DFT results

Q: What does CHGNet 0.3.0 (machine-learned potential) give for Fe3CoMn2 [C2/m] (+0.8% biaxial strain in the (001) plane)?
A: The volume is 10.6 Å³ per atom.

Task: estimate the Stillinger-Weber (force field) result for HgZn4SeTe4 [Cm] (at 4.5 GPa).
Answer: volume 26.4 Å³ per atom